Computed values

Cobalt at the iron position (Co_Fe) (site 1 of 4) in Ni6PtFe7 (P4/mmm) (7.14% Co) was studied in r²SCAN, where its DOS within ~0.4 eV of EF equals 0.604 states/eV per atom, its spin polarization near EF equals -54.98 %, its total spin moment per cell equals 47.48 μB and its maximum atom-resolved spin moment equals 3.062 μB.
Silicon at the tin position (Si_Sn) in SnTa3 (Pm-3n) (1 in 8) was studied in MS0, where its DOS within ~0.4 eV of EF equals 0.923 states/eV per atom.
Nb substituting for Ta in Ta2RhAl3 (P63/mmc) (1 in 12) was studied in r²SCAN-L, where its DOS within ~0.4 eV of EF equals 0.604 states/eV per atom.
Within vdW-DF2, barium at the lanthanum position (Ba_La) in InAuLaSr (F-43m) (1 in 8) is found to have a DOS within ~0.4 eV of EF of 0.725 states/eV per atom.
Neutral antisite carbon on the nitrogen sublattice (C_N) in TiHf4CN4 (I4/m) (30-atom cell) was studied in r²SCAN+SOC, where its DOS within ~0.4 eV of EF equals 0.288 states/eV per atom.
Silver at the nickel position (Ag_Ni) in NiIr2Zr (P4/mmm) (1 in 8) was studied in LDA, where its DOS within ~0.4 eV of EF equals 0.800 states/eV per atom.
Within r²SCAN+rVV10, IrMn2N (P-6m2) is found to have a DOS within ~0.4 eV of EF of 0.987 states/eV per atom.
Nb2TiZr2N5 (I4mm) was studied in GAM, where its DOS within ~0.4 eV of EF equals 0.432 states/eV per atom.